Computed values

Calculations on IrNiFe₂ (Pmmm) with r2SCAN yield a color coordinate L* of 85, a colour parameter a* of -1, a yellowness (b*) of 1 and a CIE 1976 a,b chroma of 1.
Calculations on Ba₄AsNI₂ (P2/m) with r²SCAN+rVV10 yield a computed minimum vertical band gap in the presence of SOC of 1.14 eV.